| formula | space group | lab value | theory | result |
|---|---|---|---|---|
| 2H-barium cobaltite | P6<sub>3</sub>/mmc | density 6.1 g/cm³ (BaNiO3 type) | DFT (r2SCAN) | density 6.22 g/cm³; energy above competing phases -67 meV/atom; cohesive energy 5.11 eV/atom; states at Fermi level 0.49 per eV per atom |
| K2ReH9 | R32 | K2ReH9 (P-62m): density 3.07 g/cm³ | DFT (r2SCAN) | density 2.65 g/cm³; energy above competing phases 20 meV/atom; cohesive energy 2.83 eV/atom |
| ordered Ba<sub>0.5</sub>Ca<sub>0.5</sub>Mn<sub>2</sub>As<sub>2</sub> | P4/mmm | - | DFT (r2SCAN) | density 5.28 g/cm³; energy above competing phases 49 meV/atom; cohesive energy 3.76 eV/atom |
| Li<sub>13</sub>Al<sub>2</sub>Si<sub>3</sub> | P-3m1 | - | DFT (PBE) | density 1.39 g/cm³; energy above competing phases 8 meV/atom; cohesive energy 2.53 eV/atom; states at Fermi level 0.20 per eV per atom |